Simulation summary

Q: What does r2SCAN+rVV10 give for a cubic BeS(100)/tetragonal BaTe3(001) junction?
A: The work of separation is 0.762 J/m², the shortest distance across is 2.43 Å and the interface dipole is 1.35 eV.

Q: What does r2SCAN+rVV10 give for R-3m NaScO2(0001) on P-3m1 SnS2(0001)?
A: The work of separation is 0.462 J/m², the shortest distance across is 2.96 Å and the interface dipole is -3.13 eV.

Task: estimate the r2SCAN+rVV10 result for a hexagonal WC(10-10)/cubic MgS(100) junction (remark: this method failed a lab check: work of separation).
Answer: work of separation 0.799 J/m²

Q: What does r2SCAN+rVV10 give for a cubic Na(110)/hexagonal Hf5Al3N(10-10) junction?
A: The work of separation is 1.32 J/m², the shortest distance across is 3.09 Å and the contact potential is -1.70 eV.